Relaxed structures from a DFT study of the reaction Zn-O + HBr → Zn-Br + H-O of one molecule with one Zn-O bond in amorphous InGaZnO4

They can include metastable forms, forms that only their symmetry keeps from distorting, and reference structures, such as a clean host or a free molecule. Many lattices were held, and may come from another functional. Learned potentials proposed many of the starting structures, and made any amorphous part.

A cell of the film after the reaction (1 Br, 15 Ga, 1 H, 15 In, 60 O and 15 Zn atoms), relaxed in r2SCAN+rVV10:
107
Lattice="11.1948 -0.2622 -0.1347 -0.2633 10.8024 -0.077 -0.1299 -0.0784 10.6733" pbc="T T T"
O 1.136 3.95 -0.012
O -0.057 9.973 0.032
O 7.991 10.348 -0.013
O 5.121 0.514 0.065
O 10.246 1.842 0.161
O 3.672 6.295 0.167
O 9.489 7.638 0.322
O 7.143 2.827 0.379
O 3.934 2.991 0.36
Ga 0.093 7.399 0.649
Ga 3.128 8.06 0.607
Ga 9.472 9.457 0.635
Zn 6.036 9.74 0.579
Zn 8.439 1.346 0.78
Zn 2.744 4.728 0.803
Zn 8.323 6.227 0.776
Zn 0.486 0.98 0.909
Ga 5.422 6.393 0.877
In 10.528 3.861 1.094
In 3.418 1.074 1.361
O 4.731 8.254 1.548
O 1.597 7.972 1.57
O 5.602 4.867 1.893
H 7.065 8.21 1.906
O 8.623 4.778 1.978
O -0.14 6.095 1.996
O 7 7.232 1.96
Ga 7.16 3.651 2.093
O 9.86 9.95 2.405
O 3.088 10.175 2.451
O 8.632 2.061 2.567
O 1.098 1.176 2.739
O 2.558 4.693 2.775
Br 6.836 10.274 2.759
O -0.119 3.503 3.133
Zn 10.34 1.246 3.198
O 3.459 2.253 3.246
In 1.561 6.626 3.281
O 6.18 2.778 3.41
Ga 1.65 3.04 3.423
Ga 4.337 8.967 3.353
Zn 1.334 10.127 3.367
In 4.614 4.199 3.613
Zn 9.839 5.392 3.6
Ga 7.051 7.005 3.828
Ga 9.837 8.78 3.838
O 8.876 7.19 3.973
O 3.205 7.658 4.131
O 0.44 8.553 4.115
O 6.331 5.493 4.503
Ga 3.908 1.048 4.587
In 7.85 2.212 4.566
O 5.768 8.103 4.576
O 4.641 10.372 4.607
O 8.92 4.197 4.915
O 0.467 5.831 4.912
O 9.932 1.524 5.129
O 2.29 0.118 5.229
O 1.362 3.052 5.304
Zn 10.584 3.342 5.432
O 3.711 4.807 5.405
O 9.425 9.595 5.431
In 4.29 6.87 5.836
O 7.595 0.578 5.932
Zn 0.479 7.583 5.919
In 6.057 9.716 6.016
O 4.138 1.983 6.125
O 6.68 3.131 6.249
In 7.484 5.083 6.176
In 1.736 4.828 6.436
Ga 2.559 9.7 6.454
Ga 9.572 0.458 6.648
In 2.094 1.748 6.791
O 10.022 6.946 6.764
Ga 9.053 8.454 6.847
O 2.342 6.713 6.92
O 4.163 8.851 6.878
In 4.721 3.784 7.068
O 7.221 8.28 7.147
O 5.458 5.812 7.261
O 1.027 8.995 7.263
Ga 6.993 1.729 7.465
O -0.141 4.28 7.485
O 0.276 1.284 7.838
O 8.805 1.822 7.889
O 2.736 3.515 7.938
O 2.935 0.165 7.98
O 9.293 9.901 8.01
O 6.252 0.108 8.068
O 8.019 5.517 8.078
In 10.104 5.64 8.378
Zn 6.419 6.951 8.562
Zn 1.873 7.511 8.553
O 5.922 2.911 8.697
Zn 7.45 9.771 8.79
In 10.48 2.576 8.889
In 4.294 9.956 8.851
In 0.732 10.371 8.905
Zn 7.421 4.209 9.503
O 0.411 6.844 9.609
O 5.829 8.635 9.587
Zn 2.296 2.795 9.662
O 2.666 8.876 9.719
O 9.431 4.27 9.902
Ga 5.379 2.253 10.34
O 6.597 5.904 10.274
O 1.923 1.02 10.406

A cell of the film after the reaction (1 Br, 15 Ga, 1 H, 15 In, 60 O and 15 Zn atoms), relaxed in r2SCAN+rVV10:
107
Lattice="11.1948 -0.2622 -0.1347 -0.2633 10.8024 -0.077 -0.1299 -0.0784 10.6733" pbc="T T T"
O 5.102 0.619 0.042
O 1.265 4.206 -0.039
O -0.095 10.016 0.102
O 10.283 1.865 0.159
O 9.536 7.595 0.242
O 7.896 10.215 0.164
O 7.213 2.77 0.29
O 3.903 3.02 0.343
Ga 0.149 7.413 0.63
Zn 8.445 1.274 0.707
Zn 6.38 9.086 0.739
Ga 9.461 9.379 0.705
Ga 3.223 8.242 0.814
Ga 5.585 6.159 0.851
Zn 8.326 6.28 0.867
Zn 0.463 0.975 1.041
Zn 3.068 4.74 0.966
In 10.469 3.893 1.08
O 3.838 6.558 1.299
In 3.502 1.049 1.367
O 1.563 8.12 1.6
O 4.69 9.086 1.587
O 6.82 7.357 1.746
O 5.617 4.574 1.751
O 8.605 4.726 1.959
O -0.108 6.102 1.952
Ga 7.197 3.492 2.071
O 9.564 9.892 2.479
O 8.491 1.881 2.558
O 2.501 4.676 2.843
O 2.973 10.453 2.799
O 0.909 1.124 2.9
O 11.01 3.221 2.936
Zn 10.225 1.234 3.244
O 3.379 2.288 3.209
In 1.597 6.655 3.251
O 6.147 2.692 3.405
Ga 1.582 3.034 3.444
Ga 4.345 9.127 3.418
Zn 1.207 10.143 3.524
In 4.615 4.147 3.602
Zn 9.854 5.369 3.601
Ga 6.949 7.06 3.578
O 8.779 7.136 3.86
Ga 9.747 8.715 3.879
O 3.193 7.791 4.128
O 0.359 8.533 4.145
O 6.252 5.529 4.286
O 5.001 10.597 4.402
Ga 3.877 0.971 4.484
O 5.803 8.206 4.456
In 7.762 2.137 4.591
O 0.431 5.822 4.842
O 8.87 4.159 4.855
O 9.857 1.522 5.169
O 2.339 0.01 5.346
O 1.27 3.027 5.302
O 3.676 4.815 5.388
Zn 10.507 3.329 5.479
O 9.422 9.574 5.471
In 4.268 6.894 5.747
Zn 0.508 7.595 5.922
O 7.598 0.541 5.978
O 4.084 1.975 6.016
In 7.41 5.109 6.015
In 6.05 9.705 6.023
O 6.642 3.116 6.221
In 1.708 4.824 6.374
Ga 2.548 9.655 6.633
Ga 9.514 0.425 6.676
In 2.068 1.68 6.742
O 2.231 6.788 6.762
O 10.049 6.975 6.754
Ga 9.032 8.448 6.889
O 4.195 8.854 6.852
In 4.673 3.768 7.022
O 5.585 5.828 7.006
O 7.21 8.236 7.092
O 1.013 8.979 7.444
Ga 6.931 1.723 7.468
O -0.15 4.27 7.481
O 0.24 1.229 7.844
O 2.632 3.396 7.85
O 8.733 1.797 7.926
O 8.037 5.42 7.956
O 6.24 0.09 8.096
O 2.966 0.174 8.094
O 9.208 9.892 8.069
In 10.076 5.645 8.324
Zn 6.443 6.872 8.471
Zn 1.954 7.441 8.587
O 5.876 2.933 8.654
In 10.425 2.518 8.828
Zn 7.406 9.739 8.839
In 4.355 9.958 9.009
In 0.777 10.41 9.011
Br 3.738 5.681 9.243
Zn 7.489 4.153 9.426
O 5.89 8.536 9.538
Zn 2.353 2.807 9.638
O 0.484 6.646 9.643
O 9.507 4.234 9.843
O 2.713 8.841 9.814
H 1.002 4.982 10.143
O 6.732 5.821 10.207
Ga 5.379 2.306 10.321
O 1.859 1.118 10.513

A cell of the film after the reaction (1 Br, 15 Ga, 1 H, 15 In, 60 O and 15 Zn atoms), relaxed in r2SCAN+rVV10:
107
Lattice="11.1948 -0.2622 -0.1347 -0.2633 10.8024 -0.077 -0.1299 -0.0784 10.6733" pbc="T T T"
O 3.855 6.615 -0.048
O 9.496 7.629 0.12
O 5.193 0.563 0.172
O 10.316 1.91 0.237
O 4.111 3.077 0.235
O -0.096 10.02 0.167
O 7.857 10.278 0.219
O 7.282 2.8 0.334
Ga 0.123 7.581 0.648
Ga 3.22 8.287 0.665
Ga 9.415 9.404 0.691
Zn 8.517 1.326 0.756
Ga 5.491 6.127 0.762
Zn 8.31 6.285 0.821
Zn 6.313 9.128 0.787
H 1.588 3.313 0.903
Zn 0.578 1.029 1.08
In 10.501 3.926 1.187
In 3.52 1.347 1.421
O 1.714 2.652 1.644
O 1.629 8.211 1.562
O 6.814 7.337 1.709
O 4.653 8.706 1.7
O 5.712 4.741 1.902
O 8.63 4.779 1.991
O -0.176 6.304 1.995
Ga 7.228 3.556 2.065
Br 2.792 5.252 2.352
O 9.338 9.786 2.509
O 8.559 1.934 2.618
O 3.023 10.565 2.686
O 0.65 0.995 3.127
O 11.032 3.536 3.153
Zn 9.989 0.879 3.364
O 6.226 2.716 3.416
In 1.403 7.093 3.396
Ga 4.284 9.257 3.448
O 3.411 2.441 3.458
Ga 1.388 2.757 3.504
Zn 9.878 5.38 3.629
Ga 6.916 7.102 3.55
Zn 1.342 10.237 3.613
In 4.793 4.168 3.76
O 8.733 7.131 3.986
Ga 9.659 8.723 3.963
O 0.299 8.725 4.233
O 3.07 8.122 4.388
O 5.771 8.274 4.436
O 5.315 -0.109 4.481
O 6.247 5.66 4.475
Ga 4.031 1.157 4.625
In 7.852 2.301 4.652
O 8.904 4.262 4.947
O 0.485 6.05 4.984
O 9.897 1.571 5.22
O 2.47 0.199 5.342
O 1.327 3.077 5.379
O 3.713 4.93 5.396
Zn 10.559 3.381 5.481
O 9.364 9.64 5.528
In 4.326 6.991 5.806
O 7.627 0.67 6.02
In 6.129 9.79 6.015
In 7.478 5.263 6.116
Zn 0.509 7.721 6.064
O 4.22 2.075 6.203
O 6.7 3.265 6.248
In 1.749 4.918 6.38
Ga 2.678 9.775 6.553
Ga 9.579 0.552 6.775
In 2.166 1.824 6.848
O 4.297 8.964 6.895
O 2.418 6.773 6.977
O 10.139 7.147 7.004
Ga 9.017 8.542 6.981
In 4.751 3.9 7.113
O 7.206 8.271 7.088
O 5.494 5.905 7.225
O 1.118 9.111 7.346
Ga 7.02 1.841 7.49
O -0.105 4.375 7.478
O 0.297 1.309 7.869
O 3.049 0.269 8.039
O 8.834 1.951 7.978
O 2.774 3.657 7.961
O 8.107 5.555 8.021
O 9.209 10.001 8.135
O 6.309 0.216 8.15
In 10.168 5.691 8.44
Zn 6.461 6.98 8.555
Zn 2.015 7.671 8.552
O 5.997 2.995 8.689
In 10.584 2.65 8.934
Zn 7.408 9.866 8.918
In 4.391 10.095 9.009
In 0.818 10.459 9.013
Zn 7.551 4.191 9.426
O 5.891 8.631 9.566
Zn 2.517 2.737 9.654
O 0.684 6.765 9.73
O 2.681 9.027 9.75
O 9.514 4.353 9.95
O 6.67 5.801 10.176
Ga 5.511 2.217 10.304
O 1.012 3.954 10.318
O 1.979 1.006 10.402
Zn 2.173 5.424 10.363

A cell of the film after the gas was taken out (15 Ga, 15 In, 60 O and 15 Zn atoms), relaxed in r2SCAN+rVV10:
105
Lattice="11.1948 -0.2622 -0.1347 -0.2633 10.8024 -0.077 -0.1299 -0.0784 10.6733" pbc="T T T"
O 9.599 7.514 0.004
O 5.273 0.476 0.109
O -0.066 10.082 0.082
O 2.122 1.325 0.243
O 7.968 10.236 0.17
O 10.187 1.853 0.29
O 7.189 2.846 0.413
Ga 5.152 6.298 0.579
Ga 0.111 7.162 0.562
Ga 9.51 9.286 0.645
Zn 2.451 3.374 0.709
Ga 3.073 8.227 0.667
Zn 6.469 8.999 0.704
O 4.295 2.967 0.782
Zn 8.242 6.343 0.803
Zn 8.375 1.282 0.905
Zn 0.422 0.98 1.149
In 10.368 3.831 1.164
O 4.775 8.114 1.441
In 3.732 0.957 1.532
O 1.54 7.804 1.509
O 7.389 7.744 1.84
O 10.957 5.774 1.875
Ga 6.915 3.872 1.968
O 8.506 4.796 1.985
O 5.525 5.18 1.952
O 3.017 9.898 2.262
O 9.751 9.759 2.408
O 2.382 4.45 2.656
O 8.472 1.548 2.771
O 0.926 1.062 3.031
O 10.935 3.167 3.059
In 1.572 6.493 3.205
Ga 4.341 8.973 3.29
Zn 10.209 1.03 3.378
O 3.375 2.15 3.359
O 6.12 2.978 3.357
In 4.398 4.209 3.465
Ga 7.047 7.155 3.537
Zn 1.386 10.112 3.507
Ga 1.493 2.889 3.565
Zn 9.826 5.38 3.643
Ga 9.828 8.66 3.856
O 3.277 7.562 3.978
O 8.841 7.1 4.109
O 0.467 8.536 4.152
O 4.855 10.633 4.222
O 5.847 8.371 4.289
In 7.775 2.353 4.536
O 6.205 5.801 4.479
Ga 3.947 1.121 4.785
O 8.894 4.223 4.942
O 0.455 5.872 4.871
O 2.428 0.108 5.294
O 9.933 1.569 5.257
O 3.691 4.87 5.325
O 1.364 3.053 5.449
O 9.365 9.627 5.364
Zn 10.533 3.349 5.596
In 4.372 6.94 5.692
O 7.527 0.713 5.905
Zn 0.559 7.707 5.945
In 6.081 9.805 5.882
In 7.444 5.296 6.041
O 4.126 2.086 6.314
O 6.659 3.282 6.252
In 1.74 4.971 6.321
Ga 9.403 0.482 6.633
Ga 2.57 9.853 6.642
O 2.322 6.905 6.824
Ga 8.989 8.49 6.783
O 4.228 9.009 6.767
O 10.139 7.1 6.854
O 7.168 8.198 6.854
In 2.168 2.025 7.15
In 4.738 3.959 7.079
O 5.4 5.946 7.23
O 1.039 9.202 7.438
Ga 6.987 1.865 7.469
O -0.108 4.356 7.515
O 8.805 1.896 7.929
O 9.131 9.963 7.939
O 2.769 3.992 8.032
O 7.987 5.587 7.994
O 6.309 0.213 8.079
O 3.085 0.328 8.148
O 0.448 1.399 8.135
In 10.053 5.681 8.343
Zn 6.49 7.016 8.454
Zn 1.884 7.731 8.503
O 5.913 2.997 8.728
In 4.454 10.008 8.938
Zn 7.471 9.965 8.893
In 10.514 2.613 8.993
In 1.016 10.607 9.207
Zn 7.432 4.25 9.457
Zn 2.085 5.13 9.534
O 0.624 6.619 9.53
O 5.978 8.632 9.47
O 2.691 9.051 9.764
O 9.387 4.33 9.894
O 6.536 5.91 10.238
Ga 5.444 2.196 10.337
O 0.817 3.966 10.506
O 3.348 6.347 10.487

A cell of the film after the reaction (1 Br, 15 Ga, 1 H, 15 In, 60 O and 15 Zn atoms), relaxed in r2SCAN+rVV10:
107
Lattice="10.9419 -0.1545 -0.3054 -0.1543 10.8275 0.1585 -0.3011 0.157 10.7519" pbc="T T T"
Zn 7.108 0.847 0.05
In 5.342 5.371 0.14
O 7.342 9.739 0.082
O 1.625 9.365 0.282
O 0.256 3.501 0.63
O 2.102 5.555 0.708
Zn 5.64 8.548 0.676
O 8.732 7.221 0.926
Ga 2.794 10.786 0.897
In 10.267 1.239 0.985
O 2.854 1.833 1.348
O 4.523 6.963 1.26
O 9.905 10.049 1.393
O 6.243 1.732 1.5
Ga 8.385 9.024 1.545
Ga 4.603 2.659 1.57
O 4.391 10.024 1.553
O 9.108 3.021 1.693
O 2.203 7.722 2.147
O 4.835 4.417 2.239
In 0.463 8.91 2.296
In 3.155 5.832 2.524
O 6.748 8.897 2.459
In 0.109 4.02 2.695
Ga 8.832 6.487 2.663
O 1.948 10.365 2.677
In 5.903 0.001 2.852
Zn 7.746 2.442 2.855
Zn 3.44 8.953 3.046
O 0.3 1.911 3.218
O 9.548 8.17 3.152
O 7.117 6.239 3.251
O 4.467 1.618 3.43
O 10.067 5.38 3.365
O 7.785 0.557 3.471
In 2.383 1.322 3.497
O 2.022 4.397 3.501
Ga 5.792 4.965 3.764
Ga 6.282 7.85 3.944
O 6.83 3.501 4.14
O 4.756 6.606 4.103
O 4.916 9.248 4.373
Br 1.443 7.772 4.713
In 10.72 1.675 5.029
Zn 9.527 8.601 5.12
H 2.244 9.698 5.1
In 5.412 2.349 5.151
O 4.5 4.253 5.213
Ga 8.139 0.369 5.345
Zn 10.164 5.616 5.348
O 9.715 10.495 5.297
O 1.996 2.085 5.402
O 8.752 2.192 5.425
O 7.469 8.111 5.41
O 2.729 10.502 5.355
In 2.337 4.144 5.577
O 6.189 0.444 5.679
O 0.178 4.088 5.91
Zn 4.05 6.729 5.869
O 8.303 5.281 6.057
Ga 4.592 9.878 6.206
O 10.342 7.282 6.421
Ga 8.166 3.527 6.536
O 2.476 5.883 6.731
Ga 7.413 6.76 6.671
In 2.098 0.693 7.044
O 6.438 3.017 7.021
O 3.683 8.313 6.968
O 4.129 0.439 7.246
Zn 5.146 4.474 7.18
O 5.648 6.342 7.167
In 1.56 7.807 7.328
O 8.244 0.269 7.426
O 0.262 1.609 7.454
Zn 6.513 1.125 7.617
O 3.576 3.409 7.625
Zn 0.087 3.579 7.763
O 5.775 9.349 7.912
O 9.175 3.301 8.111
O 1.247 9.762 8.089
O 8.061 7.315 8.316
Zn 9.599 1.293 8.431
Zn 10.035 7.35 8.422
Zn 2.784 4.996 8.507
Ga 4.9 7.716 8.532
In 7.68 9.429 8.846
Ga 4.208 10.56 9.113
Zn 4.154 2.43 9.17
O 1.244 4.072 9.171
O 0.957 6.995 9.219
O 9.711 9.125 9.239
O 5.616 1.092 9.297
O 3.791 6.351 9.311
Ga 0.324 10.219 9.647
O 2.942 0.819 9.702
O 9.59 5.646 9.85
O 3.931 8.925 9.806
O 6.123 7.407 10.04
Ga 7.818 6.558 10.093
O 0.184 1.118 10.191
O 8.51 1.628 10.165
In 8.684 3.71 10.26
Ga 0.446 5.341 10.331
O 6.994 4.901 10.365
Zn 1.52 2.615 10.495
O 4.16 3.636 10.613
In 2.454 7.646 10.727

A cell of the film with the gas or its products, at a minimum along the reaction's path (1 Br, 15 Ga, 1 H, 15 In, 60 O and 15 Zn atoms), relaxed in r2SCAN+rVV10:
107
Lattice="10.7623 0.0658 0.0979 0.0632 10.8061 0.1781 0.0955 0.1814 10.9394" pbc="T T T"
In 6.348 4.442 0.156
O 2.816 10.623 0.234
In 9.966 2.038 0.288
O 3.83 2.239 0.339
O 7.722 8.424 0.308
O 8.532 0.399 0.67
O 0.284 6.345 0.977
O 0.088 8.984 0.961
Ga 4.118 0.576 1.061
O 6.668 2.651 1.054
Ga 9.591 5.271 1.076
In 3.929 7.075 1.409
O 10.419 3.682 1.468
O 5.912 6.025 1.63
O 5.741 10.581 1.566
O 2.986 4.882 1.668
Zn 7.363 7.329 1.863
In 1.517 10.261 1.946
O 10.758 1.025 2.044
Zn 3.361 2.987 2.173
O 2.826 8.655 2.306
O 3.077 0.913 2.535
O 8.868 6.248 2.568
Zn 10.509 7.634 2.661
Ga 6.76 2.499 2.879
In 8.967 10.752 2.861
O 7.41 8.88 3.161
O 8.293 3.417 3.278
Zn 5.403 5.162 3.313
In 10.433 2.768 3.416
O 1.725 3.222 3.414
Zn 2.089 5.337 3.355
O 5.09 3.19 3.45
Zn 5.955 10.101 3.454
O 7.142 0.848 3.626
O 4.001 6.494 3.56
O 9.88 9.143 3.931
Ga 8.461 5.144 4.042
O 0.931 6.822 3.989
Zn 2.442 8.182 4.118
H 2.13 2.792 4.226
Ga 2.997 0.295 4.268
O 1.53 10.085 4.296
O 9.751 1.068 4.5
O 10.15 4.61 4.686
O 6.745 5.277 4.741
O 4.615 10.214 4.737
Ga 8.147 8.576 4.864
O 3.024 1.802 5.223
Zn 4.854 2.799 5.398
Zn 4.554 6.582 5.428
O 8.867 6.894 5.366
Ga 10.656 10.302 5.391
Zn 7.938 1.212 5.503
Br 2.669 4.884 5.686
Ga 10.718 6.612 5.688
O 6.362 8.095 5.664
O 3.4 8.148 5.795
O 8.688 9.898 6.13
Ga 4.964 9.227 6.298
O 6.55 2.35 6.418
Zn 10.06 3.812 6.409
In 7.138 6.29 6.577
O 0.524 8.103 6.557
O 8.998 2.283 6.877
Zn 2.442 1.843 7.031
O 6.062 10.541 7.045
O 0.552 10.729 7.001
O 4.133 2.941 7.224
O 10.642 5.558 7.25
O 0.848 2.902 7.324
O 5.161 6.073 7.29
In 2.451 7.655 7.57
O 8.088 4.881 7.755
Ga 7.646 3.106 7.943
In 5.318 1.345 8.025
In 7.672 9.697 8.024
O 4.304 8.737 8.107
In 10.325 1.402 8.242
Ga 10.836 9.234 8.177
Ga 1.158 4.492 8.265
O 2.479 5.821 8.428
O 7.488 7.612 8.368
O 3.319 0.816 8.546
In 4.263 4.498 8.488
In 9.284 6.095 9.012
O 9.445 10.295 8.979
In 5.508 7.353 9.125
O 1.666 9.009 9.086
O 6.186 3.046 9.178
O 8.809 2.44 9.498
O 2.496 3.613 9.518
O 10.275 7.848 9.491
Zn 3.428 9.745 9.605
O 6.57 10.894 9.675
O 0.751 1.378 9.896
O 10.858 4.863 9.877
Ga 2.573 1.779 10.023
O 4.987 5.6 10.08
Zn 7.254 1.642 10.525
Ga 0.956 7.948 10.651
O 8.303 5.518 10.811
O 2.64 7.172 10.757
O 4.961 8.58 10.784
In 1.905 5.18 10.91
Zn 9.371 9.7 10.884
Ga 6.39 9.701 11.111

A cell of the film after the reaction (1 Br, 15 Ga, 1 H, 15 In, 60 O and 15 Zn atoms), relaxed in r2SCAN+rVV10:
107
Lattice="10.7623 0.0658 0.0979 0.0632 10.8061 0.1781 0.0955 0.1814 10.9394" pbc="T T T"
In 6.346 4.435 0.16
O 2.824 10.631 0.236
In 9.964 2.043 0.289
O 3.82 2.253 0.342
O 7.715 8.422 0.308
O 8.532 0.405 0.672
O 6.625 2.632 1.049
O 0.265 6.352 0.987
O 0.086 8.99 0.957
Ga 4.128 0.592 1.055
Ga 9.575 5.271 1.099
O 10.476 3.699 1.445
In 3.915 7.05 1.393
O 5.91 6.026 1.635
O 5.74 10.574 1.559
O 2.981 4.885 1.682
Zn 7.356 7.337 1.871
In 1.523 10.261 1.942
O 10.76 1.026 2.04
Zn 3.379 2.992 2.186
O 2.788 8.618 2.283
O 3.091 0.906 2.536
O 8.863 6.26 2.577
Zn 10.518 7.645 2.668
Ga 6.763 2.507 2.872
In 8.972 10.754 2.863
O 8.31 3.436 3.192
O 7.427 8.894 3.161
Zn 5.414 5.18 3.33
In 10.445 2.765 3.401
O 1.736 3.202 3.409
Zn 2.082 5.336 3.364
Zn 5.966 10.11 3.448
O 5.098 3.2 3.456
O 7.147 0.861 3.629
O 4.005 6.502 3.571
O 9.891 9.149 3.938
Ga 8.472 5.135 4.036
O 0.93 6.821 4.001
Zn 2.458 8.176 4.111
H 2.138 2.777 4.223
Ga 3.011 0.287 4.267
O 1.54 10.085 4.294
O 9.757 1.073 4.498
O 10.153 4.585 4.668
O 6.766 5.246 4.747
O 4.615 10.179 4.718
Ga 8.157 8.582 4.867
O 3.047 1.786 5.231
Zn 4.86 2.803 5.404
O 8.872 6.895 5.362
Ga 10.669 10.31 5.393
Zn 7.942 1.203 5.512
Zn 4.504 6.543 5.457
Br 2.664 4.849 5.672
Ga 10.718 6.636 5.699
O 6.381 8.096 5.665
O 3.395 8.139 5.801
O 8.69 9.911 6.13
Ga 4.97 9.21 6.289
O 6.552 2.348 6.421
Zn 10.077 3.809 6.398
In 7.138 6.289 6.568
O 0.52 8.122 6.566
O 9 2.295 6.877
Zn 2.443 1.843 7.031
O 6.055 10.542 7.034
O 0.557 10.741 7.007
O 4.133 2.947 7.233
O 10.637 5.562 7.238
O 0.853 2.908 7.328
O 5.164 6.065 7.289
In 2.445 7.672 7.583
O 8.076 4.891 7.769
Ga 7.646 3.115 7.945
In 5.317 1.345 8.021
In 7.666 9.7 8.017
O 4.306 8.739 8.104
In 10.324 1.413 8.245
Ga 10.834 9.249 8.19
Ga 1.157 4.507 8.263
O 2.487 5.818 8.384
O 7.488 7.615 8.368
In 4.253 4.499 8.504
O 3.319 0.823 8.551
In 9.273 6.106 9.018
O 9.437 10.304 8.98
In 5.508 7.351 9.118
O 1.666 9.019 9.098
O 6.187 3.041 9.181
O 8.808 2.445 9.501
O 2.481 3.625 9.53
O 10.273 7.855 9.495
Zn 3.432 9.755 9.604
O 6.565 10.888 9.672
O 0.749 1.379 9.898
O 10.846 4.877 9.861
Ga 2.568 1.787 10.025
O 4.995 5.604 10.083
Zn 7.253 1.638 10.521
O 2.62 7.127 10.74
Ga 0.956 7.943 10.656
O 8.301 5.506 10.821
O 4.946 8.572 10.779
Zn 9.364 9.701 10.886
In 1.851 5.145 10.956
Ga 6.377 9.691 11.103

A cell of the film after the gas was taken out (15 Ga, 15 In, 60 O and 15 Zn atoms), relaxed in r2SCAN+rVV10:
105
Lattice="10.7623 0.0658 0.0979 0.0632 10.8061 0.1781 0.0955 0.1814 10.9394" pbc="T T T"
In 1.579 4.784 0.136
In 9.923 2.056 0.274
O 7.671 8.511 0.343
O 2.898 10.722 0.26
O 3.462 2.472 0.471
In 6.436 4.656 0.641
O 8.528 0.502 0.723
O 6.245 2.575 0.862
O 0.123 8.994 0.939
O 0.214 6.317 1.005
Ga 4.142 0.865 1.051
In 3.785 6.875 1.114
Ga 9.481 5.242 1.294
O 10.564 3.689 1.444
O 5.712 10.705 1.465
O 2.862 4.986 1.767
O 0.153 0.911 1.865
O 5.769 6.291 1.945
Zn 7.357 7.522 1.969
In 1.683 10.149 1.987
O 2.634 8.242 2.269
Zn 3.328 3.074 2.448
O 7.846 4.05 2.418
O 3.202 0.927 2.647
Ga 6.726 2.57 2.655
O 8.876 6.444 2.655
Zn 10.681 7.595 2.736
In 9.126 10.728 2.876
O 7.577 9.104 3.187
In 0.134 2.502 3.31
O 5.126 3.254 3.392
Zn 6.089 10.326 3.363
O 7.28 1.068 3.548
Zn 1.991 5.151 3.623
Zn 5.359 5.34 3.62
O 1.954 3.242 3.871
Ga 8.396 5.154 3.951
O 10.033 9.079 3.982
Zn 2.753 7.883 4.145
O 0.941 6.676 4.185
Ga 3.227 0.181 4.343
O 3.688 5.94 4.261
O 1.688 10.099 4.295
O 9.88 4.162 4.395
O 4.647 9.753 4.385
O 9.888 0.994 4.457
O 6.807 4.99 4.871
Ga 8.227 8.562 4.882
Zn 5.115 2.895 5.302
O 8.87 6.824 5.349
Ga 10.823 10.201 5.423
Zn 8.08 1.148 5.479
O 6.511 7.961 5.549
O 3.799 1.242 5.7
Ga 10.682 6.808 5.826
O 3.417 8.045 5.913
Zn 3.748 5.654 6.124
Ga 5.033 8.962 6.079
O 8.742 9.916 6.131
Zn 10.056 3.842 6.245
O 6.575 2.195 6.393
Zn 2.542 2.298 6.625
In 7.043 6.223 6.57
O 0.48 8.293 6.575
O 3.989 3.702 6.686
O 9.014 2.331 6.836
O 6.091 10.308 6.833
O 0.569 10.793 7.03
O 0.898 3.013 7.147
O 10.476 5.536 7.152
O 2.363 5.846 7.488
O 5.155 6.032 7.528
In 5.211 1.094 7.662
In 2.468 7.851 7.735
Ga 7.601 3.042 7.911
O 7.894 4.853 7.887
In 7.686 9.658 8.007
Ga 1.179 4.605 8.133
In 10.373 1.502 8.177
O 4.319 8.828 8.207
Ga 10.806 9.344 8.248
O 7.482 7.591 8.376
O 3.33 1.104 8.508
In 4.524 4.303 8.677
O 5.978 2.765 8.923
In 9.202 6.069 9.031
O 9.421 10.376 9.024
In 5.508 7.349 9.17
O 1.625 9.151 9.191
O 2.559 3.83 9.363
O 10.271 7.83 9.415
O 8.718 2.436 9.477
Zn 3.42 9.957 9.564
O 6.52 10.805 9.562
O 10.866 4.862 9.731
O 0.743 1.579 9.831
Ga 2.54 1.957 9.969
O 5.09 5.593 10.296
Zn 7.137 1.625 10.418
O 2.473 6.901 10.402
Ga 0.876 7.871 10.637
O 4.89 8.528 10.831
O 8.332 5.573 10.892
Zn 9.345 9.769 10.937
Ga 6.281 9.713 11.07
